Computed values

Q: What does HSE give for Ca2PdIn (P4/mmm)?
A: The DOS within ~0.2 eV of EF is 0.379 states/eV per atom.

Task: estimate the GGA-PBEsol result for Y₄ZrCu (P4/mmm) (with the lattice vectors of Sc₄ZrCu).
Answer: DOS within ~0.2 eV of EF 1.024 states/eV per atom, intraband plasma frequency ωp (isotropic average) 4.027 eV, bare in-plane plasma frequency ωp,ab 4.332 eV, Drude plasma energy ħω_p along the c axis 3.334 eV, direction-averaged resistivity scaling figure of merit (ρ0λ) 11.67 10⁻¹⁶ Ω m² and ρλ perpendicular to the c-axis 9.780 10⁻¹⁶ Ω m²